{"formula": "Mg2In9Bi", "sg": "P4/mmm", "xc": "r2SCAN meta-GGA", "interband ε2 (3 eV)": 5.3, "interband ε2 (5 eV)": 1.2}
{"formula": "Zr6C3ON2", "sg": "C2/m", "xc": "r2SCAN meta-GGA", "interband ε2 (0.5 eV)": 59, "interband ε2 (0.75 eV)": 44, "interband ε2 (1 eV)": 20, "interband ε2 (1.25 eV)": 11, "interband ε2 (1.5 eV)": 9.2, "interband ε2 (2 eV)": 4.6}
{"formula": "Ca2Mg7", "sg": "R-3m", "xc": "r2SCAN meta-GGA", "interband ε2 (0.5 eV)": 83, "interband ε2 (0.75 eV)": 62, "interband ε2 (1 eV)": 41, "interband ε2 (1.25 eV)": 26, "interband ε2 (1.5 eV)": 19, "interband ε2 (2 eV)": 11}
{"formula": "SrY4S5", "sg": "C2/m", "xc": "r2SCAN meta-GGA", "interband ε2 (3 eV)": 0.92, "interband ε2 (5 eV)": 3.4}
{"formula": "MgRh3Zn2", "sg": "P4/mmm", "xc": "r2SCAN meta-GGA", "interband ε2 (0.5 eV)": 46, "interband ε2 (0.75 eV)": 23, "interband ε2 (1 eV)": 16, "interband ε2 (1.25 eV)": 11, "interband ε2 (1.5 eV)": 8.1, "interband ε2 (2 eV)": 9.9}
{"formula": "YMg9Ag3", "sg": "C2/m", "xc": "r2SCAN meta-GGA", "interband ε2 (0.5 eV)": 119, "interband ε2 (0.75 eV)": 59, "interband ε2 (1 eV)": 35, "interband ε2 (1.25 eV)": 21, "interband ε2 (1.5 eV)": 16, "interband ε2 (2 eV)": 17}
{"formula": "CaYPtCu", "sg": "Amm2", "xc": "r2SCAN meta-GGA", "interband ε2 (3 eV)": 9.4, "interband ε2 (5 eV)": 5.3}
{"formula": "LaPt3Sn", "sg": "I4mm", "xc": "r2SCAN meta-GGA", "interband ε2 (0.5 eV)": 55, "interband ε2 (0.75 eV)": 37, "interband ε2 (1 eV)": 35, "interband ε2 (1.25 eV)": 36, "interband ε2 (1.5 eV)": 27, "interband ε2 (2 eV)": 21}